compound  symmetry  system  method  remark  initial-state part of the Rh 3d shift (relative to interstitial Rh at charge -1) [eV]
wurtzite GaN  #186  rhodium at an interstitial site, charge +3, atom: Rh with 6 N at 2.15 to 2.21 Å and 6 Ga at 2.32 to 2.76 Å, part of the defect  r2SCAN ΔSCF  such values missed their lab check, which had only other elements  5.51